Computed values

PBEsol (partly with r2SCAN force constants) + T-matrix and Boltzmann transport predicts that Ga substituting for C in 3C-silicon carbide (q = +2, S = 3/2, without phonon–carrier scattering, n_def = 1×10²⁰ cm⁻³) (remark: the same calculation in r2SCAN missed its lab check on dopants that give free carriers; the defect's scattering is probably a little low; leaves out scattering by the defect's spin or reorientation; may not be converged in the phonon mesh; from a small supercell, whose images affect the defect strongly) has a κ_lat at room temperature with the defect modeled as a pure force-constant perturbation of 244 W/(m K).